Simulation summary

Within PBEsol, the (110) orthorhombic IrNi₂Cu surface (Pmmm, orthorhombic) (film thickness 6.3 Å) is found to have a WF of 5.28 eV.

A (001)-cut slab of PtGa (thickness ~8 Å, Al replacing the outermost Pt atoms) was studied in PBE, where its ⟨dNN⟩ equals 2.568 Å, its vertical height h between the lowest and highest atoms equals 5.901 Å and its shortest interatomic distance between a substituted site and the remainder of the film equals 2.614 Å.